{"compound": "NaTl-type LiCd", "space_group": "Fd-3m", "method": "WC", "DOS near E_F (about ±0.2 eV) [states/eV per atom]": 0.338, "mean Fermi speed [10⁵ m/s]": 10.09}
{"compound": "HfSnTe4", "space_group": "I-4", "system": "-1.2% biaxial strain parallel to (001)", "method": "PBE", "ε_⊥ (normal to the (001) plane) [%]": 1.123}
{"compound": "WMo2N3", "space_group": "P-3m1", "system": "+1% uniaxial deformation along [0001]", "method": "PBEsol", "theoretical bandgap [eV]": 0.00}
{"compound": "B2 rhodium aluminide", "space_group": "Pm-3m", "method": "SevenNet-0 (machine-learned potential)", "isotropic shear modulus μ (Hill approximation) [GPa]": 52.96, "Young's modulus E in the Hill approximation [GPa]": 146.4, "elastic tensor component C11 [GPa]": 257.3, "elastic tensor component C12 [GPa]": 181.1, "elastic tensor component C44 [GPa]": 66.04, "Voigt-Reuss-Hill Poisson ratio ν_VRH": 0.382}
{"compound": "MgCd2Te3", "space_group": "Imm2", "method": "SCAN", "harmonic average of the effective mass of holes over crystal directions [m_0]": 0.278}
{"compound": "PtNiCu2Al4", "space_group": "Pmmm", "method": "MACE-MPA-0 (machine-learned potential)", "remark": "doubtful: it relaxed to a cell whose proportions differ from the given one's by over 8%", "heat of formation [eV/atom]": -0.50}
{"compound": "inverse spinel iron(II,III) oxide", "system": "at 8 GPa", "method": "r2SCAN", "magnetic moment per atom [μB per atom]": 0.57, "experiment": "Fe3O4 (inverse spinel, Fd-3m) at ambient pressure: saturation moment per atom 0.586 μB (low temperature)"}
{"compound": "In4P2NSb", "space_group": "R3m", "method": "LDA", "average volume per atom [Å³ per atom]": 24.3}
{"compound": "AlBN2", "space_group": "P-6m2", "method": "HSEsol", "theoretical bandgap [eV]": 3.61}
{"compound": "molybdenum diphosphide", "space_group": "C2/m", "method": "PBEsol", "DOS near E_F (about ±0.2 eV) [states/eV per atom]": 0.225}
{"compound": "Ru2IrNi", "space_group": "Pmm2", "system": "+1% uniaxial deformation along [100]", "method": "WC", "theoretical bandgap [eV]": 0.00}
{"compound": "SnTiSi2O8", "space_group": "Pmmm", "method": "PBE", "theoretical bandgap [eV]": 1.32}
{"compound": "Y2CuGa8", "space_group": "P4/mmm", "system": "+1% uniaxial strain along [100]", "method": "r2SCAN", "c-axis length [angstrom]": 10.87, "calculated density [g/cm3]": 6.550, "average nearest-neighbour interatomic distance [angstrom]": 2.755, "minimum first-shell distance around Cu [angstrom]": 2.517, "largest Cu–ligand distance in the first coordination shell [angstrom]": 2.538, "⟨ε_⊥⟩ [%]": -0.261}
{"compound": "GeS2O6", "space_group": "P21/c", "method": "PBE+D3(BJ)", "remark": "doubtful: it includes the strain energy of another functional's geometry", "heat of formation [eV/atom]": -1.24}
{"compound": "IrAl", "space_group": "P3m1", "method": "PBE", "lattice parameter a [angstrom]": 2.863, "c-axis length [angstrom]": 16.48, "calculated density [g/cm3]": 12.45, "average nearest-neighbour interatomic distance [angstrom]": 2.562, "minimum first-shell distance around Ir [angstrom]": 2.529, "largest Ir–ligand distance in the first coordination shell [angstrom]": 2.863, "experiment": "IrAl (Pm-3m): density 13.709 g/cm³ (X-ray)"}
{"compound": "GaP", "space_group": "R-3m", "system": "+3.6% biaxial strain in the (0001) plane, other dimensions held", "method": "PBEsol", "lowest q = 0 optical phonon frequency ν_opt (minus sign if imaginary) [1/cm]": 69.55}
{"compound": "Al3Pd2", "space_group": "P-3m1", "system": "constrained to the Al3Ni2 lattice", "method": "WC", "DOS near E_F (about ±0.2 eV) [states/eV per atom]": 0.206}
{"compound": "GeSb2SeTe3", "system": "freestanding sheet, -1% uniaxial strain along the shortest lattice vector", "method": "SevenNet-0 (machine-learned potential)", "strain energy E_s [meV/atom]": 0.336, "uniaxial stress (tension positive) [N/m]": -0.494}
{"compound": "TiHf2NbSi4", "space_group": "Pmmm", "method": "PBE", "heat of formation [eV/atom]": -0.44}
{"compound": "ordered Cd0.25Zn0.75O", "space_group": "Cm", "method": "MACE-MPA-0 (machine-learned potential)", "bulk elastic modulus [GPa]": 113}
{"compound": "Ti2WMoSi4", "space_group": "Pmm2", "system": "-3% biaxial strain parallel to (001)", "method": "r2SCAN", "DOS near E_F (about ±0.2 eV) [states/eV per atom]": 0.429}
{"compound": "Bi2InGaO6", "space_group": "P-6m2", "method": "PBEsol", "calculated density [g/cm3]": 8.085, "average nearest-neighbour interatomic distance [angstrom]": 2.091, "lattice parameter a [angstrom]": 3.674, "c-axis length [angstrom]": 12.27, "mean distance d_avg of the 6 nearest atoms from the Bi site [angstrom]": 2.381}
{"compound": "WAlN2", "space_group": "P3m1", "method": "AM05", "heat of formation [eV/atom]": -0.76}
{"compound": "CdBiS2Cl", "system": "freestanding sheet", "method": "WC", "harmonic average of the effective mass of holes over crystal directions [m_0]": 0.433}